the reaction CH3Br* → CH3* + Br* on Al-terminated D023-ZrAl3(110) was studied in harmonic transition-state theory on r2SCAN+rVV10//rev-vdW-DF2 (remark: the same calculation in rev-vdW-DF2 missed its lab check on barriers), where its log10 of the forward rate constant in s⁻¹ at 200 °C equals 12.4, its log10 of the forward rate constant in s⁻¹ at 300 °C equals 12.6, its log10 of the forward rate constant in s⁻¹ at 400 °C equals 12.7, its log10 kb (s⁻¹ per site, unit coverages) at 300 °C equals -6.1 and its log10 of the probability of reaction per surface impingement from the gas at 300 °C equals 0.0.

loss of one H atom from adsorbed AlH₂Cl to the surface, forming AlHCl* and H*, on Al-terminated Ni₂Al₃(101̄1) was studied in harmonic transition-state theory on RPBE//rev-vdW-DF2, where its log10 of the forward rate constant in s⁻¹ at 200 °C equals 10.3, its log10 of the forward rate constant in s⁻¹ at 300 °C equals 10.8, its log10 of the forward rate constant in s⁻¹ at 400 °C equals 11.2, its log10 kb (s⁻¹ per site, unit coverages) at 300 °C equals 8.5 and its log10 of the probability of reaction per surface impingement from the gas at 300 °C equals 0.0.

the reaction Ru(EtCp)(dmpd)* → Ru(cyclo[C(CH2CH3)CCHCHCH])(dmpd)* + H* on Ru(10-15) (dmpd: 2,4-dimethylpentadienyl) was studied in harmonic transition-state theory on RPBE//rev-vdW-DF2 (remark: the barrier may be far too high, as the path may not begin at the reactant's lowest pose; no saddle, as the path falls straight to the products), where its log10 of the forward rate constant in s⁻¹ at 200 °C equals 6.6, its log10 of the forward rate constant in s⁻¹ at 300 °C equals 7.6, its log10 of the forward rate constant in s⁻¹ at 400 °C equals 8.3 and its log10 of the probability of reaction per surface impingement from the gas at 300 °C equals 0.0.

the reaction NiCp(NO)* → Ni(Cp)* + NO* on Al-terminated NiAl(100) was studied in harmonic transition-state theory on optB88-vdW//rev-vdW-DF2 (remark: the same calculation in rev-vdW-DF2 missed its lab check on barriers; an adsorbate's ring lies on the surface, and has nearly left its metal; it probably has a faster way to split; no saddle, as the path falls straight to the products), where its log10 of the forward rate constant in s⁻¹ at 200 °C equals 13.0, its log10 of the forward rate constant in s⁻¹ at 300 °C equals 13.1 and its log10 of the forward rate constant in s⁻¹ at 400 °C equals 13.1.

Within harmonic transition-state theory on optB88-vdW//rev-vdW-DF2, the reaction HCOOH* → HCO* + OH* on Mo(321) precovered with 10.8 F per nm² (1.11 nm² cell) (remark: the same calculation in rev-vdW-DF2 missed its lab check on clean surfaces' barriers) is found to have a log10 of the forward rate constant in s⁻¹ at 200 °C of 7.3, a log10 of the forward rate constant in s⁻¹ at 300 °C of 8.1 and a log10 of the forward rate constant in s⁻¹ at 400 °C of 8.6.

the reaction Rh(CH2CHCH2)(CO)2* → Rh(CH2CHCH)(CO)2* + H* on Rh(111) precovered with 7.9 O per nm² (1.01 nm² cell) was studied in harmonic transition-state theory on r2SCAN+rVV10//rev-vdW-DF2 (remark: the same calculation in rev-vdW-DF2 missed its lab check on clean surfaces' barriers; the layer rearranges into a higher form than its reference, and a lower one may exist; the barrier may be too high, as the path starts above the reactants' lowest state; the search may have missed a lower arrangement of the layer; the slab's lower magnetic state isn't used; may be too fast, as any rise to the separated fragments isn't counted), where its log10 of the forward rate constant in s⁻¹ at 200 °C equals -2.3, its log10 of the forward rate constant in s⁻¹ at 300 °C equals 0.4 and its log10 of the forward rate constant in s⁻¹ at 400 °C equals 2.4.

Within harmonic transition-state theory on optB88-vdW//rev-vdW-DF2, the reaction Co(acac)2* → Co(acac)* + acac* on Al/Co-terminated CoAl(110) (acac: acetylacetonate) (remark: the same calculation in rev-vdW-DF2 missed its lab check on barriers; the program warned about an electronic state) is found to have a log10 of the forward rate constant in s⁻¹ at 200 °C of 1.2, a log10 of the forward rate constant in s⁻¹ at 300 °C of 3.6, a log10 of the forward rate constant in s⁻¹ at 400 °C of 5.3 and a log10 kb (s⁻¹ per site, unit coverages) at 300 °C of -0.4.

Within harmonic transition-state theory on RPBE//rev-vdW-DF2, SiH₃Cl* → SiH₂Cl* + H* on Ni/Si-terminated NiSi(111) with 8.6 preadsorbed CO per nm² (A = 1.16 nm²) (remark: the surface itself rearranges; the reactant is unbound in this method, so this means little) is found to have a log10 of the forward rate constant in s⁻¹ at 200 °C of -2.6, a log10 of the forward rate constant in s⁻¹ at 300 °C of -0.2 and a log10 of the forward rate constant in s⁻¹ at 400 °C of 1.5.

Within harmonic transition-state theory on r2SCAN+rVV10//rev-vdW-DF2, SiH₂OC(CH₃)(CHC(CH₃)(O))* → SiHOC(CH₃)(CHC(CH₃)(O))* + H* on Pt(111) (remark: the same calculation in rev-vdW-DF2 missed its lab check on barriers; the saddle is mainly another motion than the bond's breaking) is found to have a log10 of the forward rate constant in s⁻¹ at 200 °C of 12.5, a log10 of the forward rate constant in s⁻¹ at 300 °C of 12.6, a log10 of the forward rate constant in s⁻¹ at 400 °C of 12.6 and a log10 kb (s⁻¹ per site, unit coverages) at 300 °C of 0.8.

Within harmonic transition-state theory on RPBE//rev-vdW-DF2, the reaction Ru(chd)(CO)3* → Ru(CO)3* + chd* on Al-terminated RuAl(100) precovered with 22.3 Ru per nm² (1.61 nm² cell, chd: 1,3-cyclohexadiene) (remark: the surface itself rearranges; may include the slab's own magnetism; the layer rearranges into a higher form than its reference, and a lower one may exist; an adsorbate's ring lies on the surface, and has nearly left its metal; it may split as it lands; the barrier may be too high, as the path starts above the reactants' lowest state; the program warned about an electronic state; the search may have missed a lower arrangement of the layer; may be too fast, as any rise to the separated fragments isn't counted) is found to have a log10 of the forward rate constant in s⁻¹ at 200 °C of 11.2, a log10 of the forward rate constant in s⁻¹ at 300 °C of 11.5 and a log10 of the forward rate constant in s⁻¹ at 400 °C of 11.8.

the reaction SiF3N(CH3)2* → SiF2N(CH3)2* + F* on Si-terminated HfSi(210) (axes b < c < a) was studied in harmonic transition-state theory on r2SCAN+rVV10//rev-vdW-DF2 (remark: the same calculation in rev-vdW-DF2 missed its lab check on barriers; the barrier may be too low, as DFT didn't follow the whole path; DFT didn't follow the whole path), where its log10 of the forward rate constant in s⁻¹ at 200 °C equals 8.7, its log10 of the forward rate constant in s⁻¹ at 300 °C equals 9.3, its log10 of the forward rate constant in s⁻¹ at 400 °C equals 9.7, its log10 kb (s⁻¹ per site, unit coverages) at 300 °C equals 2.6 and its log10 of the probability of reaction per surface impingement from the gas at 300 °C equals -0.2.

O transfer from adsorbed MoOI₃ to the Mo/Si-terminated tetragonal MoSi₂(110) surface to give MoI₃* and O* was studied in harmonic transition-state theory on RPBE//rev-vdW-DF2 (remark: the barrier may be far too high, as the top wasn't joined to the reactant; no saddle, as the path falls straight to the products), where its log10 of the forward rate constant in s⁻¹ at 200 °C equals 4.1, its log10 of the forward rate constant in s⁻¹ at 300 °C equals 5.5, its log10 of the forward rate constant in s⁻¹ at 400 °C equals 6.5 and its log10 kb (s⁻¹ per site, unit coverages) at 300 °C equals 7.2.

Within harmonic transition-state theory on RPBE//rev-vdW-DF2, *CCCH₂CH₂C(O)O + *O → *CCCH₂CHC(O)O + *OH on Ir(100) (remark: the barrier may be too low, as DFT didn't follow the whole path) is found to have a log10 of the forward rate constant in site⁻¹ s⁻¹ at 200 °C and unit coverages of -3.3, a log10 of the forward rate constant in site⁻¹ s⁻¹ at 300 °C and unit coverages of -0.6, a log10 of the forward rate constant in site⁻¹ s⁻¹ at 400 °C and unit coverages of 1.3 and a log10 kb (s⁻¹ per site, unit coverages) at 300 °C of 2.9.

Within harmonic transition-state theory on RPBE//rev-vdW-DF2, CCCHC(CF₂)O* → CCCHC(CF)O* + F* on Al/Cu-terminated θ-CuAl₂(101) is found to have a log10 of the forward rate constant in s⁻¹ at 200 °C of 4.2, a log10 of the forward rate constant in s⁻¹ at 300 °C of 5.6, a log10 of the forward rate constant in s⁻¹ at 400 °C of 6.6 and a log10 kb (s⁻¹ per site, unit coverages) at 300 °C of -7.4.

the reaction HfCp(NH)Cl* → Hf(NH)Cl* + (Cp)* on Hf/N-terminated HfN(100) was studied in harmonic transition-state theory on r2SCAN+rVV10//rev-vdW-DF2 (remark: the same calculation in rev-vdW-DF2 missed its lab check on barriers; the barrier may be too low, as DFT didn't follow the whole path; a much lower path may exist; DFT didn't follow the whole path), where its log10 of the forward rate constant in s⁻¹ at 200 °C equals -1.9, its log10 of the forward rate constant in s⁻¹ at 300 °C equals 0.8, its log10 of the forward rate constant in s⁻¹ at 400 °C equals 2.6 and its log10 kb (s⁻¹ per site, unit coverages) at 300 °C equals 2.8.

Within harmonic transition-state theory on RPBE//rev-vdW-DF2, the reaction Al(C2H5)2(dmap)* → Al(C2H5)2* + dmap* on Al/Cu-terminated η2-CuAl(001) (axes b < c < a) (dmap: 1-dimethylamino-2-propoxide) (remark: no saddle was found on the path) is found to have a log10 of the forward rate constant in s⁻¹ at 200 °C of 6.9, a log10 of the forward rate constant in s⁻¹ at 300 °C of 8.3, a log10 of the forward rate constant in s⁻¹ at 400 °C of 9.3, a log10 kb (s⁻¹ per site, unit coverages) at 300 °C of 8.7 and a log10 of the probability of reaction per surface impingement from the gas at 300 °C of -8.9.

Within harmonic transition-state theory on rev-vdW-DF2, SiH₂Cl₂* → SiHCl₂* + H* on the Si-terminated CoSi₂(111) surface with 1.8 PF₃/nm² preadsorbed (A = 1.12 nm²) (remark: this method missed its lab check on clean surfaces' barriers) is found to have a log10 of the forward rate constant in s⁻¹ at 200 °C of 6.2, a log10 of the forward rate constant in s⁻¹ at 300 °C of 7.2, a log10 of the forward rate constant in s⁻¹ at 400 °C of 7.9, a log10 kb (s⁻¹ per site, unit coverages) at 300 °C of 0.4 and a base-10 logarithm of the reaction probability per incident gas molecule at 300 °C, if not blocked by the layer of -5.1.

Within harmonic transition-state theory on RPBE//rev-vdW-DF2, the reaction SiH3Cl* → SiH3* + Cl* on Ru/Si-terminated CsCl-type RuSi(110) precovered with 6.2 CO per nm² (0.97 nm² cell) (remark: it may split as it lands; the reactant is unbound in this method, so this means little) is found to have a log10 of the forward rate constant in s⁻¹ at 200 °C of 2.7, a log10 of the forward rate constant in s⁻¹ at 300 °C of 4.4 and a log10 of the forward rate constant in s⁻¹ at 400 °C of 5.6.

the reaction H2* → 2 H* on Si-terminated MnP-type RhSi(011) (axes b < a < c) precovered with 15.2 H per nm² (A = 1.58 nm²) was studied in harmonic transition-state theory on r2SCAN+rVV10//rev-vdW-DF2 (remark: the same calculation in rev-vdW-DF2 missed its lab check on clean surfaces' barriers), where its log10 of the forward rate constant in s⁻¹ at 200 °C equals 8.3, its log10 of the forward rate constant in s⁻¹ at 300 °C equals 8.6, its log10 of the forward rate constant in s⁻¹ at 400 °C equals 8.8 and its log10 kb (s⁻¹ per site, unit coverages) at 300 °C equals 12.4.